First-principles data

DFT-r2SCAN gives AgSn2Se3 (Immm) a density of states within about 0.2 eV of the Fermi energy of 0.336 states/eV per atom.
DFT (LDA) gives YScZnIn (F-43m) a density of states within about 0.2 eV of the Fermi energy of 0.804 states/eV per atom and an average Fermi velocity of 2.797 10⁵ m/s.
DFT-r2SCAN predicts that an AuSn2(001) slab (C2/c) (d_slab = 10.7 Å) (remark: doubtful) has a density of states within about 0.2 eV of the Fermi energy of 0.475 states/eV per atom.
DFT-PBEsol gives a Ti8C3N2(110) slab (C2/m) (d_slab = 10.2 Å) a density of states within about 0.2 eV of the Fermi energy of 0.843 states/eV per atom.